First-principles data

[r2SCAN] Sr3Ir2C (C2/c): small-sphere absorption in water over the 400–700 nm range = 16 μm²/μm³, small-sphere absorption in water over the 700–1350 nm range = 6.8 μm²/μm³
[r2SCAN] SrPtGa3 (Cmcm): average volume per atom = 20.1 Å^3/atom
[r2SCAN+U shifted to the HSE06 gap] Mo1 Na3 O8 Sc3 (No. 12): computed absorption onset relative to the band gap = 1.72 eV, direct optical absorption onset E_onset at 10 μm⁻¹ = 4.21 eV, direct absorption coefficient at 589 nm = 0.061 per μm, maximum theoretical PV efficiency for a 0.5-micrometer-thick absorber (direct absorption only) = 1.8 %
[r2SCAN] Ir1 Zn11 Zr1 (No. 12): E_f = -0.20 eV atom⁻¹
[r2SCAN+rVV10] C6H12N2O8S3Zn (P21): elastic stiffness C11 = 37.8 GPa, elastic stiffness C12 = 13.1 GPa, elastic stiffness C13 = 15.5 GPa, elastic stiffness C22 = 31.8 GPa, elastic stiffness C23 = 14.6 GPa, elastic stiffness C33 = 58.9 GPa
[r2SCAN+U] monoclinic MnV₂O₆: formation energy relative to the convex hull = 0.0 meV/atom, density = 4.13 g/cc
[r2SCAN] Ga2 Ir1 Pt1 (No. 123): mean Bader basin volume V_Bader of Ir = 18.2 Å³, mean Bader basin volume V_Bader of Pt = 18.2 Å³, mean Bader basin volume V_Bader of Ga = 10.4 Å³
[HSE06] Cl1 F1 O1 Sn2 (No. 67): computed direct band gap = 2.71 eV, computed fundamental gap including spin–orbit effects = 2.67 eV, computed smallest same-k valence-to-conduction gap with SOC = 2.70 eV
[r2SCAN] Na3 O8 P2 Tl1 (No. 12): formation energy relative to the convex hull = 0.0 meV/atom, cohesive energy of the solid = 4.65 eV atom⁻¹, density = 4.52 g/cc, formation energy with SOC = -2.159 eV atom⁻¹
[r2SCAN+U] Ba3 Fe2 Nb1 O9 (No. 164): resistivity–mean free path product along the worst axis = 147 ×10⁻¹⁶ Ω m², degree of spin polarization of the current = 100 %
[r2SCAN+rVV10] Ba2 S2 Se2 U1 (No. 139): E_f = -2.11 eV atom⁻¹
[HSE06] orthorhombic K₂Co₂(SO₄)₃: computed electronic band gap = 4.71 eV
[r2SCAN+rVV10] Br8 Li2 Pu1 Sn1 (No. 2): electron effective mass at 2° from [11̄0] = 10 m₀
[r2SCAN shifted to the HSE06 gap] Li3 S6 Sc1 Ti2 (No. 2): RI (long-wavelength limit) = 3.29, electronic dielectric constant = 10.8, birefringence Δn at long wavelengths = 1.145, Δn(589 nm) = 1.699, direct optical absorption onset E_onset at 1 μm⁻¹ = 1.39 eV, direct optical absorption onset E_onset at 10 μm⁻¹ = 1.52 eV
[r2SCAN+rVV10 shifted to the HSE06 gap] H8 Mn1 N4 S4 Sb2 (No. 15): computed absorption onset relative to the band gap = 0.52 eV, direct optical absorption onset E_onset at 10 μm⁻¹ = 3.23 eV, direct absorption coefficient at 589 nm = 0.63 per μm, maximum theoretical PV efficiency for a 0.5-micrometer-thick absorber (direct absorption only) = 13.9 %
[r2SCAN+rVV10] Ba7Bi4O (C2/m): electron effective mass = 1.20 m₀